## Ba3Mg2Ag4Zn2 (P-3m1, no. 164)
r²SCAN results
reflectance trough wavelength: 550 nm
reflectance R(λ_dip): 66 %

## Hf2Te3 (P21/m, no. 11)
r2SCAN+rVV10 results
reflectance trough wavelength: 720 nm
reflectance R(λ_dip): 32 %

## Ge5Te6 (R-3m, no. 166)
r2SCAN+rVV10 results
reflectance trough wavelength: 490 nm
reflectance R(λ_dip): 65 %

## MgZrAu (P63/mmc, no. 194)
r²SCAN results
reflectance trough wavelength: 510 nm
reflectance R(λ_dip): 46 %

## SrCuSi2 (Pnma)
r²SCAN results
reflectance trough wavelength: 440 nm
reflectance R(λ_dip): 41 %

## KNb4O6 (P4/mmm, no. 123)
r²SCAN results
reflectance trough wavelength: 510 nm
reflectance R(λ_dip): 36 %

## Nb2Ru5Si (Pbam, no. 55)
r²SCAN results
reflectance trough wavelength: 700 nm
reflectance R(λ_dip): 54 %

## BaTa2Nb2O6 (P4/mmm, no. 123)
r²SCAN results
reflectance trough wavelength: 420 nm
reflectance R(λ_dip): 32 %

## Hf2BiAs (P63/mmc, no. 194)
r²SCAN results
reflectance trough wavelength: 630 nm
reflectance R(λ_dip): 42 %

## Sm2CdGe2 (P4/mbm, no. 127)
r²SCAN results
reflectance trough wavelength: 490 nm
reflectance R(λ_dip): 48 %

## SrRhGe2 (Cmcm, no. 63)
r²SCAN results
reflectance trough wavelength: 400 nm
reflectance R(λ_dip): 33 %

## YPt2Al2 (I4/mmm, no. 139)
r²SCAN results
reflectance trough wavelength: 400 nm
reflectance R(λ_dip): 32 %

## Sc2HfNi3 (Cmmm, no. 65)
r²SCAN results
reflectance trough wavelength: 580 nm
reflectance R(λ_dip): 36 %

## Y3SbSe2 (Immm, no. 71)
r2SCAN+rVV10 results
reflectance trough wavelength: 630 nm
reflectance R(λ_dip): 13 %

## Ag3TiTe4 (P-43m, no. 215)
r2SCAN+rVV10 results
reflectance trough wavelength: 460 nm
reflectance R(λ_dip): 21 %

## MgZrZn (I4mm)
r²SCAN results
reflectance trough wavelength: 520 nm
reflectance R(λ_dip): 47 %